NaLi2NpCl6 (sodium lithium neptunium chloride) (space group R3, rhombohedral) by r2SCAN+U -> modulus of the Np atomic spin moment with SO coupling 3.57 μ_B, net spin moment with SOC 3.88 μB per formula unit
Ta-Fe compound Ta2Fe (space group I4/mmm, tetragonal) by r²SCAN -> modulus of the Ta atomic spin moment with SO coupling 0.25 μ_B, modulus of the Fe atomic spin moment with SO coupling 1.80 μ_B, net spin moment with SOC 0.85 μB per formula unit
MnScIrO6 (manganese scandium iridium oxide) (space group P-31c, trigonal) by r2SCAN+U -> modulus of the Mn atomic spin moment with SO coupling 2.94 μ_B, modulus of the Ir atomic spin moment with SO coupling 0.70 μ_B, modulus of the O atomic spin moment with SO coupling 0.17 μ_B, net spin moment with SOC 1.30 μB per formula unit
NaMgNiIO6 (space group P312) by r²SCAN -> modulus of the Ni atomic spin moment with SO coupling 1.68 μ_B
LiCuPa2S5 (lithium copper protactinium sulfide) (space group Cmc21, orthorhombic) by r²SCAN -> modulus of the Pa atomic spin moment with SO coupling 0.62 μ_B
Li3AgU3Se8 (lithium silver uranium selenide) (space group R-3m, rhombohedral) by r²SCAN -> modulus of the U atomic spin moment with SO coupling 1.89 μ_B
K4Pu3ZrSe8 (potassium plutonium zirconium selenide) (space group R-3m, rhombohedral) by r2SCAN+rVV10 -> modulus of the Pu atomic spin moment with SO coupling 4.75 μ_B, modulus of the Zr atomic spin moment with SO coupling 0.28 μ_B, net spin moment with SOC 15.55 μB per formula unit
TlCu2SnCl8 (thallium copper tin chloride) (space group P-1, triclinic) by r2SCAN+U+rVV10 -> modulus of the Cu atomic spin moment with SO coupling 0.31 μ_B
V-W-Mn compound V4WMn5 (space group P4/mmm, tetragonal) by r²SCAN -> modulus of the V atomic spin moment with SO coupling 1.91 μ_B, modulus of the W atomic spin moment with SO coupling 0.58 μ_B, net spin moment with SOC 2.43 μB per formula unit
BaMn2CmO6 (space group P4/mmm, tetragonal) by r2SCAN+U -> modulus of the Mn atomic spin moment with SO coupling 3.09 μ_B, absolute local spin moment on curium including SOC 6.46 μ_B, net spin moment with SOC 0.16 μB per formula unit
Fe4RhPt (space group F-43m) by r²SCAN -> modulus of the Fe atomic spin moment with SO coupling 2.88 μ_B, modulus of the Rh atomic spin moment with SO coupling 0.74 μ_B, modulus of the Pt atomic spin moment with SO coupling 0.37 μ_B, net spin moment with SOC 12.17 μB per formula unit
KIrTeO6 (space group Imma, orthorhombic) by r²SCAN -> modulus of the Ir atomic spin moment with SO coupling 0.60 μ_B